NaAl$_{4}$W$_{3}$Re$_{4}$O$_{27}$ (space group No. 7); r²SCAN; crystal density: 6.10 g/cm^3; energy relative to competing phases: 40 meV per atom; electronic density of states at the Fermi level N(E$_{F}$): 0.09 per eV per atom
U$_{8}$VMo$_{2}$Tc (space group No. 44); r²SCAN+rVV10; crystal density: 17.81 g/cm^3; energy relative to competing phases: 43 meV per atom; atomization energy per atom: 6.00 eV atom⁻¹; electronic density of states at the Fermi level N(E$_{F}$): 1.30 per eV per atom
BeSi$_{3}$B$_{21}$As$_{3}$ (space group No. 1); r²SCAN+rVV10; crystal density: 3.22 g/cm^3; energy relative to competing phases: 61 meV per atom; atomization energy per atom: 5.82 eV atom⁻¹
CaHg$_{3}$Ti$_{4}$O$_{12}$ (space group No. 204); r²SCAN; crystal density: 7.51 g/cm^3; energy relative to competing phases: 50 meV per atom; atomization energy per atom: 5.25 eV atom⁻¹
vanadium dioxide fluoride (space group No. 51); r²SCAN+U; crystal density: 2.91 g/cm^3
CrThAsO$_{6}$ (space group No. 163); r²SCAN+U; crystal density: 6.97 g/cm^3; energy relative to competing phases: -8 meV per atom
beta-NaFeO2-type lithium selenoindate; r²SCAN+rVV10; crystal density: 4.48 g/cm^3; energy relative to competing phases: -54 meV per atom; atomization energy per atom: 3.44 eV atom⁻¹ [experimental value: density = 4.47 g/cm³ (orthorhombic)]
Ti3B2N2 (space group R-3m); r²SCAN; crystal density: 5.05 g/cm^3; atomization energy per atom: 6.69 eV atom⁻¹; electronic density of states at the Fermi level N(E$_{F}$): 0.238 per eV per atom
Zr$_{2}$S$_{3}$Cl (space group No. 166); r²SCAN; crystal density: 3.72 g/cm^3; energy relative to competing phases: 94 meV per atom; atomization energy per atom: 5.39 eV atom⁻¹; electronic density of states at the Fermi level N(E$_{F}$): 0.53 per eV per atom
LiRu$_{7}$Rh$_{4}$ (space group No. 187), ISPIN = 1; r²SCAN; crystal density: 11.50 g/cm^3; atomization energy per atom: 5.62 eV atom⁻¹; electronic density of states at the Fermi level N(E$_{F}$): 0.937 per eV per atom
TlAgZn2O4 (space group I-42m); r²SCAN; crystal density: 7.39 g/cm^3; energy relative to competing phases: 111 meV per atom; atomization energy per atom: 3.37 eV atom⁻¹; electronic density of states at the Fermi level N(E$_{F}$): 0.03 per eV per atom
KPt$_{3}$P (space group No. 99); GGA-PBEsol; crystal density: 12.31 g/cm^3; energy relative to competing phases: 69 meV per atom; electronic density of states at the Fermi level N(E$_{F}$): 0.20 per eV per atom
Cs3LiSi4As4Te4 (space group R3m); r²SCAN; crystal density: 2.80 g/cm^3; energy relative to competing phases: 174 meV per atom; atomization energy per atom: 3.13 eV atom⁻¹
samarium sesquitelluride (space group No. 62); HSE06+D3; crystal density: 7.63 g/cm^3; energy relative to competing phases: -97 meV per atom [experimental value: density = 7.31 g/cm³ (orthorhombic)]
dititanium trioxide (space group No. 71); r²SCAN+U; crystal density: 4.23 g/cm^3; energy relative to competing phases: -40 meV per atom [experimental value: Ti2O3 (R-3c): density = 4.486 g/cm³ (298 K)]
AcMgAl$_{3}$ (space group No. 119); r²SCAN; crystal density: 4.67 g/cm^3; energy relative to competing phases: -5 meV per atom; atomization energy per atom: 3.53 eV atom⁻¹; electronic density of states at the Fermi level N(E$_{F}$): 0.31 per eV per atom
TlCu$_{3}$In$_{6}$SiTe$_{13}$ (space group No. 146); r²SCAN+rVV10; crystal density: 5.87 g/cm^3; energy relative to competing phases: 42 meV per atom; atomization energy per atom: 3.14 eV atom⁻¹
CsBi(CO$_{3}$)$_{2}$ (space group No. 4); rev-vdW-DF2; crystal density: 4.81 g/cm^3; energy relative to competing phases: 29 meV per atom
TaNbMoB$_{6}$ (space group No. 187); r²SCAN; crystal density: 8.86 g/cm^3; energy relative to competing phases: 87 meV per atom; atomization energy per atom: 6.93 eV atom⁻¹; electronic density of states at the Fermi level N(E$_{F}$): 0.32 per eV per atom
Ba$_{2}$SrCa$_{2}$Ge$_{2}$N$_{6}$ (space group No. 12); r²SCAN; crystal density: 4.84 g/cm^3; atomization energy per atom: 4.34 eV atom⁻¹
Bi$_{2}$TiO$_{5}$ (space group No. 36); r²SCAN; crystal density: 7.30 g/cm^3; energy relative to competing phases: 14 meV per atom; atomization energy per atom: 5.00 eV atom⁻¹
Ti$_{9}$N$_{8}$ (space group No. 162); r²SCAN; crystal density: 5.30 g/cm^3; energy relative to competing phases: 3 meV per atom; atomization energy per atom: 6.62 eV atom⁻¹; electronic density of states at the Fermi level N(E$_{F}$): 0.38 per eV per atom
rubidium germanium triiodide (space group No. 33); r²SCAN+rVV10; crystal density: 4.40 g/cm^3; energy relative to competing phases: 9 meV per atom; atomization energy per atom: 2.73 eV atom⁻¹
Hg$_{3}$Tl$_{4}$Pb (space group No. 229); r²SCAN; crystal density: 11.71 g/cm^3; energy relative to competing phases: 16 meV per atom; atomization energy per atom: 1.57 eV atom⁻¹; electronic density of states at the Fermi level N(E$_{F}$): 0.43 per eV per atom
NaGeTe$_{2}$ (space group No. 13); r²SCAN+rVV10; crystal density: 4.55 g/cm^3; energy relative to competing phases: 17 meV per atom; atomization energy per atom: 3.04 eV atom⁻¹
rutile-type ZrO2 (space group P42/mnm); GGA-PBEsol; crystal density: 5.37 g/cm^3; energy relative to competing phases: 76 meV per atom [experimental value: ZrO2 (baddeleyite, P21/c): density = 5.82 g/cm³ (mineral)]
CaIrAl (space group Pnma); r²SCAN; crystal density: 7.46 g/cm^3; energy relative to competing phases: 23 meV per atom; atomization energy per atom: 4.99 eV atom⁻¹; electronic density of states at the Fermi level N(E$_{F}$): 0.41 per eV per atom
RbBaYSe3 (space group C2/m); r²SCAN; crystal density: 4.66 g/cm^3; energy relative to competing phases: 48 meV per atom; atomization energy per atom: 4.52 eV atom⁻¹
La2RhCN2 (space group Immm); r²SCAN+rVV10; crystal density: 7.43 g/cm^3; atomization energy per atom: 6.09 eV atom⁻¹; electronic density of states at the Fermi level N(E$_{F}$): 0.378 per eV per atom
δ-NiIn (space group No. 221); r²SCAN; crystal density: 9.54 g/cm^3; energy relative to competing phases: 106 meV per atom; atomization energy per atom: 3.64 eV atom⁻¹; electronic density of states at the Fermi level N(E$_{F}$): 0.43 per eV per atom
Sr2WO5 (space group Pna21); r²SCAN+U; crystal density: 6.62 g/cm^3; energy relative to competing phases: 13 meV per atom
ScSbSe$_{3}$ (space group No. 160); r²SCAN+rVV10; crystal density: 5.25 g/cm^3; energy relative to competing phases: 41 meV per atom; atomization energy per atom: 4.10 eV atom⁻¹